Simulation summary

- monoclinic MoP4 in C2/c: r²SCAN lightness in the CIE L*a*b* color space 72, CIELAB a* 1, CIELAB yellow-blue coordinate b* 2, C* value in CIELAB color space 3
- tetragonal As3MgRh4Sr2 in P-4m2: r²SCAN ΔHf -0.8 eV/atom
- trigonal Al2As2K2O7 in P-3m1: r²SCAN ΔHf -2.3 eV/atom
- orthorhombic PtRhTaV in Pmmm: r²SCAN plasma energy ħω_p 4.09 eV, root mean square (RMS) electron velocity on the Fermi surface 4.14 ×10⁵ m/s, product of electrical resistivity ρ and carrier mean free path λ 13.3 ×10⁻¹⁶ Ω m², minimum unscreened plasma frequency 3.66 eV, largest principal plasma frequency 4.30 eV, resistivity–mean free path product along the best axis 11.8 ×10⁻¹⁶ Ω m²
- orthorhombic Cs2F6V in Cmcm: r2SCAN+U average Bader volume per Cs atom 33.1 Å^3, average Bader volume per V atom 6.5 Å^3, average Bader volume per F atom 15.3 Å^3
- Rb2KTlF6 in C2/m: r²SCAN effective hole mass along a direction tilted 6° from the normal to the b–c plane 4.9 m0, effective mass of holes in the b direction 6.8 m0, effective hole mass along a direction tilted 6° from the c axis 7.8 m0
- trigonal Cd2Cl9Rb3Sr in P-3m1: r2SCAN with spin–orbit coupling valence-band spin splitting 0.00 meV, spin-splitting coefficient αVB 0.00 eV Å, conduction band spin-splitting energy 0.00 meV, coefficient α of the linear-in-k spin splitting in the conduction band 0.00 eV Å
- monoclinic CaMgSe4Sr2 in P2/m: r2SCAN+rVV10 shifted to the HSE06 gap threshold energy for direct absorption of 1 per micrometer 3.52 eV, calculated E_onset − Eg 0.48 eV, threshold energy for direct absorption of 10 per micrometer 4.01 eV, direct optical absorption coefficient α at λ = 589 nm 0.00 per μm, maximum theoretical PV efficiency for a 0.5-micrometer-thick absorber (direct absorption only) 1.4 %
- Cs2Li14Pb3O14 in Immm: r²SCAN energy separation between the two highest valence bands 0.01 eV
- tetragonal Au4Ba in I4/mmm: r²SCAN average Bader volume per Ba atom 26.1 Å^3, average Bader volume per Au atom 24.1 Å^3
- ScNi4Sn in F-43m: r²SCAN incompressibility 167 GPa
- Fe4O4(AsO4)3 in P-43m: r2SCAN+U ΔHf -1.2 eV/atom
- monoclinic Mg2S6SbTl3 in C2/m: r2SCAN shifted to the HSE06 gap calculated E_onset − Eg 0.09 eV, threshold energy for direct absorption of 10 per micrometer 1.89 eV, direct optical absorption coefficient α at λ = 589 nm 11 per μm, maximum theoretical PV efficiency for a 0.5-micrometer-thick absorber (direct absorption only) 14.7 %
- monoclinic InO6PdSr2 in P2_1/c: r²SCAN 2p orbital population per O atom (occupied states) 5.0, centre of gravity of the occupied O 2p states with respect to the Fermi energy -1.90 eV
- tetragonal Au4CaMg3 in P4/mmm: r²SCAN PDOS(EF) of calcium 3d orbitals per eV per atom of Ca 0.38, PDOS(EF) of gold 5d orbitals per eV per atom of Au 0.046
- orthorhombic Cu2ScZn5 in Immm: r²SCAN average Bader volume per Sc atom 11.7 Å^3, average Bader volume per Cu atom 15.3 Å^3, average Bader volume per Zn atom 14.9 Å^3